Computed values

| compound | symmetry | theory | BSE refractive index at 589 nm |
|---|---|---|---|
| Mg3S2Se | Cm | HSE06+BSE | 2.269 |
| tetragonal ordered Ga₀.₂Al₀.₈N | I4/m | HSE06+BSE | 2.381 |